DFT results

Within r²SCAN+rVV10, Pb4BiO8P [P-1] is found to have a C11 of 99.5 GPa, a C12 of 45.6 GPa, a C13 of 27.8 GPa, a C22 of 150 GPa, a C23 of 33.6 GPa and a C33 of 67.5 GPa.

Y6C2Te3S [C2/m] was studied in r2SCAN, where its C11 equals 161 GPa, its C12 equals 42.0 GPa, its C13 equals 51.6 GPa, its C22 equals 161 GPa, its C23 equals 51.6 GPa and its C33 equals 160 GPa.

Rh3Mn3ScP4 [P-6m2] was studied in r2SCAN, where its C11 equals 251 GPa, its C12 equals 76.8 GPa, its C13 equals 90.4 GPa, its C33 equals 241 GPa and its C44 equals 84.6 GPa.

Within r2SCAN, Zn3Na2F8 [C2/m] is found to have a C44 of 23.8 GPa, a C55 of 21.7 GPa, a C66 of 12.2 GPa, a C15 of -1.3 GPa, a C25 of -2.7 GPa and a C35 of -10.3 GPa.

C11H8Cl2N2OZn [C2/c] was studied in r²SCAN+rVV10, where its C11 equals 14.3 GPa, its C12 equals 9.8 GPa, its C13 equals 12.7 GPa, its C22 equals 25.3 GPa, its C23 equals 14.7 GPa and its C33 equals 33.1 GPa.

ZnAgPd3 [C2/m] was studied in r2SCAN, where its C11 equals 218 GPa, its C12 equals 109 GPa, its C13 equals 134 GPa, its C22 equals 198 GPa, its C23 equals 139 GPa and its C33 equals 185 GPa.

CuIrLa [Imma] was studied in r2SCAN, where its C44 equals 47.3 GPa, its C55 equals 43.7 GPa and its C66 equals 23.1 GPa.

Mg3In4Al [I4/mmm] was studied in r2SCAN, where its C11 equals 66.1 GPa, its C12 equals 43.1 GPa, its C13 equals 34.9 GPa, its C33 equals 80.8 GPa, its C44 equals 13.4 GPa and its C66 equals 16.8 GPa.

CrCoRuGa [F-43m] was studied in r2SCAN, where its C11 equals 304 GPa, its C12 equals 150 GPa and its C44 equals 144 GPa.

Within r2SCAN, V5Fe2 [C2/m] is found to have a C11 of 270 GPa, a C12 of 73.7 GPa, a C13 of 78.7 GPa, a C22 of 254 GPa, a C23 of 61.2 GPa and a C33 of 246 GPa.

Mn2Pd8In [C2/m] was studied in r2SCAN, where its C46 equals -1.6 GPa.

Within r2SCAN, AgLa3O6 [P2/m] is found to have a C44 of 14.5 GPa, a C55 of 72.5 GPa, a C66 of 48.7 GPa, a C15 of -12.0 GPa, a C25 of -10.4 GPa and a C35 of -30.5 GPa.